| formula | symmetry | case | expt. | theory | remark | magnetic moment per atom [μB/atom] |
|---|---|---|---|---|---|---|
| triclinic LiSrCuCl₃F₃ | P1, No. 1 | - | - | r²SCAN+D4 | not the ground state | 0.22 |
| tetragonal Sc₂CoIn | P4/mmm, No. 123 | -1.5% biaxial strain in (100), no Poisson relaxation | - | WC | - | 0.17 |
| trigonal VTe₂ | P-3m1, No. 164 | - | - | r²SCAN+SOC | - | 0.45 |
| CrIr3 | Pm-3m | -1.5% biaxial strain in the (110) plane | - | r2SCAN meta-GGA | - | 0.34 |
| hexagonal Ni₆AgSb | P-6m2, No. 187 | - | - | r2SCAN meta-GGA | - | 0.30 |
| HfVP | P-62m | - | - | HISS | - | 0.49 |
| tetragonal Ca₄Pt₂FeNiN₂ | I4/mmm, No. 139 | +1.6% biaxial strain parallel to (001) | - | r2SCAN meta-GGA | - | 0.20 |
| monoclinic HfMnAu₄ | C2/m, No. 12 | - | - | optPBE-vdW | - | 0.71 |
| W2Mo4CoRu3 | Amm2 | - | - | HSE06 hybrid DFT | - | 0.28 |
| tetragonal Ni₈Sn | I4/mmm, No. 139 | +1.5% biaxial strain parallel to (001) | - | HSE03 | doubtful: it relaxed to a cell whose proportions differ from the given one's by over 8% | 0.60 |
| monoclinic SrVO₂ | C2/m, No. 12 | - | - | GGA-PBEsol | - | 0.00 |
| tetragonal Ni₂Au | I4/mmm, No. 139 | - | - | OFR2 | - | 0.38 |
| rhombohedral Ti₃Cd₂ | R-3m, No. 166 | lattice parameters set to Ti₃Al₂ values | - | PBEsol+SOC | - | 0.42 |
| gamma′-Co₄N | - | +3% biaxial strain in (111), no Poisson relaxation | - | r2SCAN meta-GGA | - | 1.38 |
| orthorhombic NiCuC₄N₄ | Cmcm, No. 63 | - | - | rVV10 | - | 0.10 |
| rhombohedral NiCN₂ | R-3m, No. 166 | -4.5% biaxial strain parallel to (0001) | - | r2SCAN meta-GGA | - | 0.00 |
| tetragonal ordered Fe₃Sn₀.₅Ge₀.₅ | P4/mmm, No. 123 | lattice parameters set to Fe₆AlGe values | - | r²SCAN+rVV10 | - | 1.87 |
| tetragonal Ca₄CoCuAg₂N₂ | I4/mmm, No. 139 | - | - | DFT-LDA | - | 0.09 |
| Mn2RhGe | P4/mmm | - | - | r2SCAN meta-GGA | - | 1.90 |
| orthorhombic VClBr₃ | Pmn2₁, No. 31 | under an applied pressure of 2 GPa | - | sX-LDA | - | 0.20 |
| tetragonal AgCu₂GaO₄ | I-42m, No. 121 | - | - | r2SCAN meta-GGA | - | 0.25 |
| cubic TiCrNiAl | F-43m, No. 216 | uniaxial strain ∥ [001]: +2.4%, transverse dimensions constant | - | DFT-LDA | - | 0.71 |
| monoclinic Sc₄TiVCo₆ | C2/m, No. 12 | - | - | r2SCAN meta-GGA | doubtful | 0.28 |
| trigonal YTiAu₂Ge₂ | P3m1, No. 156 | - | - | HSE06 hybrid DFT | doubtful: the k-mesh, or the interpolation on it, may be too coarse | 0.18 |
| cubic VCo | Pm-3m, No. 221 | - | - | MS-B86bl | - | 0.98 |
| Fe2Mn3Ni | C2/m | - | - | SOGGA11 | not the ground state; doubtful | 0.24 |
| orthorhombic Fe₈SbAs₂P | Imm2, No. 44 | - | - | SCAN+rVV10 | - | 1.78 |
| tetragonal MnRh₂Al₃ | P4/mmm, No. 123 | +3% biaxial strain in (110), no Poisson relaxation | - | TPSS | - | 0.42 |
| orthorhombic MnAu₂ | Immm, No. 71 | - | MnAu2 (tetragonal, I4/mmm): saturation moment per atom = 1.13 μB (in a saturating field, field-induced ferromagnetic state, fields up to 300 kOe, pulsed-field magnetization) | HSE06 hybrid DFT | - | 1.46 |
| trigonal NiGa₂O₄ | P-3m1, No. 164 | - | - | vdW-DF2 | - | 0.28 |
| trigonal VSnTaS₆ | P3m1, No. 156 | - | - | PBEsol+SOC | - | 0.12 |
| cubic Gd₃ScS | Pm-3m, No. 221 | - | - | sX-LDA | - | 5.11 |